Simulation summary

PdAu4In2 (Cmmm), (010) surface, ending in half a plane of PdIn2 over 4 Au by DFT-r2SCAN => mean of the two principal surface stresses (tension positive) 0.6 N/m
gugiaite (Ca2BeSi2O7), (110) face, top layer SiO, then 2 O, from the bulk band edges by DFT-HSE06 => VBM depth below vacuum 8.31 eV
α-aluminum fluoride (No. 167), Ru interstitial (Ru_i) by DFT-HSE06 (remark: further charges may be stable) => zero-phonon line (ZPL) for hole capture at q = +1 5.26 eV, relaxation energy E_rel (hole capture, initial charge +1) 2.32 eV, average phonon energy ⟨ħω⟩ for hole trapping at a defect of charge +1 56 meV, lower bound on the electron–phonon coupling strength (Huang–Rhys S) for hole capture at defect charge +1 41.1, ΔEb (classical, nonradiative hole capture, q = +1) 0.93 eV, free-to-bound emission peak (radiative hole capture, initial q = +1) 2.94 eV
ZnSnF6 (R-3), Li on Zn's site by r2SCAN with HSE06 band edges (remark: further charges may be stable) => ZPL of the conduction-band-to-defect transition (initial charge state 0) 4.37 eV, relaxation energy E_rel (electron capture, initial charge 0) 2.12 eV, avg. phonon energy (e⁻ capture at q = 0) 41 meV, lower-bound estimate of the Huang–Rhys parameter S for electron trapping in charge state 0 52.2, configuration-coordinate crossing-point barrier for electron capture by the 0 charge state 0.60 eV, emission peak energy for radiative electron capture in charge state 0 2.25 eV
LiNb0.875Ta0.125O3 (No. 161), random alloy by DFT-HSE06 => band gap from the valence band maximum to the conduction band edge near k = (0, 0.12, 0.01) 5.07 eV, band gap from the valence band maximum to the conduction band edge near k = (0.26, 0.27, 0.64) 5.08 eV, gap from the valence-band maximum to the Γ-point conduction-band edge 5.09 eV, energy gap to the conduction band edge at the zone-boundary point k = (0, 0.5, 1) 5.16 eV, band gap from the valence band maximum to the conduction band edge near k = (0.23, 0.13, 0.13) 5.17 eV
CsN3O4 (cesium dinitramide) (No. 29), (100) face, top layer O, then Cs and N by DFT-r2SCAN => theoretical forbidden gap width at the crystal surface 3.39 eV
Tb3Al2 (P42/mnm), (001) surface, ending in 2 Tb over Al by DFT-r2SCAN => WF 2.85 eV
RbBe2P3O10 (C2/c), Cu on Be's site by r2SCAN with HSE06 band edges => zero-phonon line (ZPL) for hole capture at q = -1 4.33 eV, relaxation energy E_rel (hole capture, initial charge -1) 1.15 eV, average phonon energy ⟨ħω⟩ for hole trapping at a defect of charge -1 83 meV, ΔEb (classical, nonradiative hole capture, q = -1) 2.19 eV, free-to-bound emission peak (radiative hole capture, initial q = -1) 3.17 eV, emission FWHM at 300 K for hole capture in charge state -1 0.76 eV
chalcopyrite InGaP2, Ga vacancy (V_Ga) by DFT-HSE06 => trap level Et − Ev (1+/3+) 0.30 eV, trap depth Ec − Et (1+/3+) 1.66 eV
SrZn (P63/mmc) by r2SCAN+rVV10 => theoretical bandgap in the monolayer limit 0.00 eV
Cs2PtCl4 (P4/mmm), (100) surface, ending in half a plane of Cs over 2 Cl, from the bulk band edges by r2SCAN+rVV10 => electron affinity (EA) 2.01 eV
Ga2Te3 (Cc), F on Te's site, site 4a at 0.13 0.42 0.36, in the growth that favours it most by r2SCAN+rVV10 with HSE06 band edges => E_form (EF at midgap) 1.32 eV